Crystal & Case & Method & Remark & Result \\
\hline
H$_2$O on the 2×1 reconstructed Si(100) surface terminated by one Br per dimer atom & molecular adsorbate, areal density 0.85 nm⁻² & RPA+rSE@PBEsol//r2SCAN+rVV10 & not checked against measurements & adsorbate binding energy E$_b$ (more negative = stronger binding) -0.36 eV \\
NH$_3$ on Cl-precovered Rh(111) (4.0 Cl/nm²) & A = 1.01 nm² & r2SCAN+rVV10//rev-vdW-DF2 & the same calculation in rev-vdW-DF2 missed its lab check on clean surfaces; the slab's lower magnetic state isn't used & adsorption energy ΔE$_{ads}$ (exothermic negative) -1.36 eV; ΔΔE_ads vs. clean surface (positive = weaker binding) -0.10 eV \\
tBuNH2 adsorbed on bare α-Al2O3(0001) & molecular adsorbate, areal density 0.73 nm⁻² & ωB97M-V//r2SCAN+rVV10 & - & adsorbate binding energy E$_b$ (more negative = stronger binding) -2.24 eV \\
3-hexyne adsorbed on amorphous SiO2 with 2.1 OSiMe3 and 2.1 OH per nm² & molecular adsorbate, areal density 0.69 nm⁻² & HSE06-D3//r2SCAN+rVV10 & not checked against measurements; distant slab atoms move, so it may depend on the cell's size; one small patch, and a learned potential made the glass; the surface is metastable, as it has a lower form; at best metastable, as a reacted form is lower in r2SCAN+rVV10 & adsorbate binding energy E$_b$ (more negative = stronger binding) -0.73 eV \\
benzene adsorbed on β-Si3N4(0001) with 6.0 F and 6.0 NH per nm² & coverage 0.67 per nm², intact & rev-vdW-DF2//r2SCAN+rVV10 & not checked against measurements & adsorbate binding energy E$_b$ (more negative = stronger binding) -0.36 eV \\
SiH$_2$Cl$_2$ adsorbed on the Cu(111) surface & - & rev-vdW-DF2 & this method missed its lab check & adsorption energy ΔE$_{ads}$ (exothermic negative) -0.45 eV; formation energy w.r.t. HCl(g) + SiH$_4$(g) + H$_2$(g) -2.04 eV \\
SiBr3CH3 adsorbed on W(110) & - & RPBE//rev-vdW-DF2 & the same calculation in rev-vdW-DF2 missed its lab check & adsorption energy ΔE$_{ads}$ (exothermic negative) 0.39 eV; E$_{form}$ using CH$_4$, SiH$_4$, HBr and H$_2$ gases as references -1.47 eV \\
BuSH adsorbed on bare C54-TiSi2(001) & molecular adsorbate, areal density 0.64 nm⁻² & rev-vdW-DF2 & not checked against measurements; the thin slab distorts; the surface is metastable, as it has a lower form & adsorbate binding energy E$_b$ (more negative = stronger binding) -1.39 eV \\
NH$_3$ on F-precovered Mo(321) (7.2 F/nm²) & A = 1.11 nm² & RPBE//rev-vdW-DF2 & the same calculation in rev-vdW-DF2 missed its lab check on clean surfaces & adsorption energy ΔE$_{ads}$ (exothermic negative) -0.84 eV; ΔΔE_ads vs. clean surface (positive = weaker binding) -0.08 eV \\
(CH$_3$)$_3$CNH$_2$ on EtCp-precovered Ru(0001) (1.9 EtCp/nm²) & A = 1.59 nm² & rev-vdW-DF2 & this method missed its lab check on clean surfaces & adsorption energy ΔE$_{ads}$ (exothermic negative) -1.09 eV \\
pyridine adsorbed on hydroxylated monoclinic HfO2(-111), with 2.3 terminal OH and 2.3 bridging OH per nm² & coverage 0.76 per nm², intact & r2SCAN+rVV10 & not checked against measurements & adsorbate binding energy E$_b$ (more negative = stronger binding) -1.47 eV \\
ZnMe2 adsorbed on hydroxylated monoclinic ZrO2(-111), with 4.5 bridging OH per nm² & molecular adsorbate, areal density 0.75 nm⁻² & RPBE-D3//r2SCAN+rVV10 & not checked against measurements; a bond of the surface opens & adsorbate binding energy E$_b$ (more negative = stronger binding) -0.79 eV \\
HBr precursor or reactant on a fluorinated hexagonal wurtzite ZnO(10-10) surface with 11.9 fluorine atoms per nm² & molecular adsorbate, areal density 0.75 nm⁻² & RPBE-D3//r2SCAN+rVV10 & not checked against measurements; the surface is metastable, as it has a lower form; at best metastable, as a reacted form is lower in r2SCAN+rVV10 & adsorbate binding energy E$_b$ (more negative = stronger binding) -0.25 eV \\
adsorbed HCHO on Hf/N-terminated HfN(100) & - & optB88-vdW//rev-vdW-DF2 & the same calculation in rev-vdW-DF2 missed its lab check; the program warned about an electronic state & adsorption energy ΔE$_{ads}$ (exothermic negative) -2.55 eV; formation energy w.r.t. CH$_4$(g) + H$_2$O(g) + H$_2$(g) -0.28 eV \\
EtOH adsorbed on bare amorphous InGaZnO4 & molecular adsorbate, areal density 0.86 nm⁻² & r2SCAN+rVV10 & not checked against measurements; one small patch, and a learned potential made the glass & adsorbate binding energy E$_b$ (more negative = stronger binding) -1.72 eV \\
H2 adsorbed on Ir(111) precovered with 6.8 I per nm² & 1.03 nm² cell & r2SCAN+rVV10//rev-vdW-DF2 & the same calculation in rev-vdW-DF2 missed its lab check on clean surfaces; an adsorbed state may be short-lived & adsorption energy ΔE$_{ads}$ (exothermic negative) -0.05 eV; ΔΔE_ads vs. clean surface (positive = weaker binding) 0.01 eV \\